DFT results

r2SCAN+rVV10 gives rock-salt lead(II) selenide a mean Bader effective charge Q_B of Pb of 0.95 e and a mean Bader effective charge Q_B of Se of -0.95 e.
r2SCAN+U predicts that NiCeBa2O5 (space group Cmc21) has a mean Bader effective charge Q_B of Ba of 1.55 e, a mean Bader effective charge Q_B of Ce of 2.27 e, a mean Bader effective charge Q_B of Ni of 1.19 e and a mean Bader effective charge Q_B of O of -1.31 e.